DFT results

At the PBEsol on HSE06 geometries level, zinc replacing lanthanum in hexagonal La2O3 [P-3m1] (charge +2, spin 3/2, about C3v symmetry, nucleus: La with 7 O at 2.32 to 2.78 Å, 5.33 Å from the atom with the most spin, mean of 3 alike) (remark: a lower, rearranged state exists; the ground state is unsure; the isotropic part lacks core polarization) shows an isotropic ¹³⁹La hyperfine coupling a of -0.43 MHz and an axial ¹³⁹La hyperfine coupling b (A∥ = a + 2b) of 1.70 MHz.